Simulation summary

Formula & System & Functional & Remark & Result \\
\hline
amorphous Al2O3 with 7.2 OH per nm² & reaction [C2H5O]* + Hf(NMe2)4 → NMe2* + [C2H5O]Hf(NMe2)3 (Hf(NMe2)4 = tetrakis(dimethylamido)hafnium) at a full inhibitor layer of ethanol (bound by EtOH + OH* → C2H5O* + H2O; 5.4 per nm²), 1.11 nm² cell & HSE06-D3(BJ)//r2SCAN+rVV10 & not checked against measurements; from a constrained structure, not a true saddle; one patch of a glass that a learned potential made; the products lie above the transition state; the slab has a lower form & ΔE‡ relative to the separated reactants 0.37 eV \\
clean Ru(0001) & reaction [C4H9S]* + Ru(EtCp)(dmpd) → dmpd* + [C4H9S]Ru(EtCp) (Ru(EtCp)(dmpd) = (2,4-dimethylpentadienyl)(ethylcyclopentadienyl)ruthenium) at a full inhibitor layer of butanethiol (bound by BuSH → C4H9S* + ½ H2; 5.7 per nm²), simulation cell cross-section 1.57 nm² & optB88-vdW//r2SCAN+rVV10 & not checked against measurements; from a constrained structure, not a true saddle & ΔE‡ relative to the separated reactants 6.65 eV; activation energy from the adsorbed state 7.35 eV \\